Formula  Case  Method  Remark  Result
Hf2Si2O5N2 with an amorphous structure  reaction Hf-O + HF → Hf-F + H-O of one molecule with one Hf-O bond, at one 1.89 Å bond picked as typical, with the attacked Hf bonded to 3 O and 2 N, and the leaving O to 1 Si and 1 Hf at an angle of 157° to the bond, with the molecule beside it, before it reacts  r2SCAN+rVV10  a learned potential made the glass  q_Bader(attacked Hf) 2.54 e; Bader charge on the leaving O atom -1.44 e; Bader charge q of the F from the incoming molecule -0.82 e; q_Bader(transferred H) 0.75 e
aqueous acid–base equilibrium C10H17N2O8⁺ ⇌ H⁺ + C10H16N2O8  ligand, in any protonation state: ethylenediaminetetraacetate  r2SCAN-D4/SMD//B3LYP-D4 with 12 explicit outer waters  the method's mean absolute error on like measurements is 2.0 log units  pK_a at 25 °C 2.5
SnCl4 adsorbed on the fluorinated α-Al2O3(0001) surface with a bridging F density of 15.3 nm⁻²  coverage 0.73 × 10¹⁴ cm⁻², molecular state  ωB97M-V//r2SCAN+rVV10  not checked against measurements  electronic adsorption energy ΔE_ads, exothermic negative -0.39 eV
gas-phase reaction WO2Br2 + SiH4 → WO2HBr + SiH3Br  -  transition-state theory on ωB97M(2)//PBE0-D3(BJ)  not checked against measurements  log10 of the rate per molecule in s⁻¹ at a co-reactant partial pressure of 100 Pa and 200 °C -9.3; log10 of the rate per molecule in s⁻¹ at a co-reactant partial pressure of 100 Pa and 300 °C -7.2; log10 of the rate per molecule in s⁻¹ at a co-reactant partial pressure of 100 Pa and 400 °C -5.7
a-In-Ga-O (In:Ga = 2:1) containing an H_i defect  charge -1, H coordinated by 2 In (1.78 Å, 1.93 Å), nearest-neighbour O of H at 2.48 Å  DFT-r2SCAN  a learned potential made the glass; this method's wavenumbers just missed their lab check  top harmonic frequency among the H vibrations 1728 1/cm; H Bader charge -0.42 e
amorphous WO3 with 4.1 OH per nm² (a model of tungsten's native oxide)  MoCl5 adsorbed on a full inhibitor layer of (dimethylamino)trimethylsilane (bound by SiMe3(NMe2) + H* → SiC3H9* + C2H7N; 2.7 per nm²), 1.46 nm² cell, gas at 10 Pa  transition-state theory on rev-vdW-DF2//r2SCAN+rVV10  not checked against measurements; one patch of a glass that a learned potential made; with estimated vibrations  log10 of the equilibrium fractional coverage by the intact molecule at 400 °C, ignoring reactions -10.3
slab model of the monoclinic ZrO2 (-101) surface (P21/c, free-standing, 8 cation layers)  clean surface, 1×2 supercell  r2SCAN+rVV10  the same calculation in HSE06 missed its lab check; the k-mesh can miss a band edge  ionisation energy I from bulk E_v (mean of top and bottom faces) 6.67 eV
bare W(110)  reaction MoCl5 → MoCl4* + Cl* at a full inhibitor layer of diethyl sulfide (bound by Et2S → C2H5S* + C2H5*; 2.7 per nm²), 1.48 nm² cell, gas at 10 Pa  transition-state theory on rev-vdW-DF2//r2SCAN+rVV10  not checked against measurements; from a constrained structure, not a true saddle; the inhibitors move aside, over an unknown barrier; the product can fall back, so it assumes a further step that takes 1 s; with estimated vibrations  log10 of the net turnover frequency in s⁻¹ at 250 °C, neglecting competing reactions -5.9; log10 of the net turnover frequency in s⁻¹ at 400 °C, neglecting competing reactions -4.4; log10 of the net turnover frequency in s⁻¹ at 550 °C, neglecting competing reactions -3.4
aqueous reaction of water with the SiGe model cluster SiH2(OH)-Ge(SiH3)3 that breaks the Si–Ge bond  associative mechanism, in pure water, 3 extra water molecules treated explicitly  r2SCAN-D4/SMD//B3LYP-D4  this method missed its lab check; ωB97M-V's barriers for Ge and SiGe are far above those from measured etch rates  ΔG‡ at 25 °C (maximum rise in G from the reactants or any prior minimum) 49.6 kJ mol⁻¹; log10 of the Eyring rate constant per bond (s⁻¹) in pure water at 25 °C 4.1
copper (111) surface with adsorbed SiCl  surface cell area 0.9 nm²  rev-vdW-DF2  lies above a mixture of thinner and denser layers in rev-vdW-DF2  average formation energy per adsorbate at a coverage of 2.2 nm⁻², relative to gas-phase SiH4, HCl and H2 -1.14 eV
glassy InGaZnO4  Zn atom (bonded to 4 O; 3.77 Å from the defect) at an O vacancy (charge 0; the missing O was bonded to 1 In and 2 Zn; nearest metals Zn at 1.9 Å, In at 1.9 Å, Zn at 2.3 Å, Ga at 2.8 Å and Ga at 3.0 Å)  DFT-r2SCAN  such values missed their lab check; a learned potential made the glass  C_Q(⁶⁷Zn) -15.6 MHz; EFG tensor asymmetry 0.62
Si(100)-(2×1) with the dangling bond of every dimer atom saturated by one H  C atom (in C6H19AlN3; bonded to 3 H and N; C-N 1.48 Å; one of 2 alike) of reacted Al(NMe2)3 (turned into C6H19AlN3 (with H from the slab, on Si)), coverage 0.85 × 10¹⁴ cm⁻²  PBEsol ΔSCF on r2SCAN+rVV10 geometries  its lab check passed, but had no case like this; other products may be lower  C 1s core-electron binding energy (CEBE) from the adsorbate-free substrate's vacuum level on a scale anchored to one measured line 290.84 eV